First-principles data

Calculations on HfCl4 adsorbed on a full inhibitor layer of 1-hexyne (bound by BuCCH + OH* → C6H9* + H2O; 5.0 per nm²), less one molecule per cell, on amorphous HfO2 with 6.7 OH/nm² (1.19 nm² cell) with r2SCAN+rVV10 (remark: not checked against measurements; it binds more strongly between the inhibitors; one patch of a glass that a learned potential made) yield an adsorption energy for molecular (undissociated) adsorption, negative if favourable of -0.60 eV.